{"formula": "Mg2PBr", "sg": "P3m1, #156", "case": "-1.2% biaxial strain in the (0001) plane", "xc": "SevenNet-l3i5 (machine-learned potential)", "remark": "without LO-TO splitting", "top zone-centre optical mode [cm^-1]": 304}
{"formula": "HfIn2SiO7", "sg": "Cm, #8", "xc": "PET-OMat-S (machine-learned potential)", "average volume per atom [Å³/atom]": 14.0}
{"formula": "Nb2TaN3", "sg": "P-6m2, #187", "case": "+2.25% biaxial strain in the (0001) plane, other dimensions held", "xc": "LDA", "density of states within about 0.2 eV of the Fermi energy [states/eV per atom]": 0.112, "elastic strain energy [meV atom⁻¹]": 27.53, "direction-averaged in-plane stress σ_ip (positive for tension) [GPa]": 17.80}
{"formula": "Ca3Ga8", "sg": "Immm", "xc": "rev-vdW-DF2", "density of states within about 0.4 eV of the Fermi energy [states/eV per atom]": 0.350}
{"formula": "TlLiF4", "sg": "R-3m, #166", "xc": "LDA", "hole eff. mass (directional harmonic avg.) [m₀]": 4.270}
{"formula": "Ni3Pd3FeMn", "sg": "Amm2, #38", "xc": "PBEsol", "calculated energy band gap [eV]": 0.00}
{"formula": "KNaLi2Se2", "sg": "P4mm", "xc": "PBE+D3(BJ)", "average volume per atom [Å³/atom]": 21.4}
{"formula": "InCu2ScO4", "sg": "P2/m, #10", "case": "+1% biaxial strain in the (001) plane", "xc": "PBE", "elastic strain energy [meV atom⁻¹]": 1.371, "direction-averaged in-plane stress σ_ip (positive for tension) [GPa]": 1.774}